{"formula": "RbGaCr2O8", "sg": "C2/m", "case": "interstitial H", "xc": "r2SCAN with HSE06 band edges", "ZPL energy for hole capture by the 0 charge state [eV]": 2.24, "structural relaxation energy after a defect of charge 0 captures a hole [eV]": 0.93, "PL band maximum ħω_max for radiative capture of a VBM hole in charge state 0 [eV]": 1.32, "spectral width of the emission at T = 300 K (h⁺ capture, initial q = 0) [eV]": 0.70}
{"formula": "brownmillerite Ca2MnAlO5(110)", "case": "half a layer of Mn termination above CaO", "xc": "r2SCAN meta-GGA", "γ_avg [J/m2]": 1.31, "mean tensile surface stress τ (in-plane average) [N/m]": 0.9}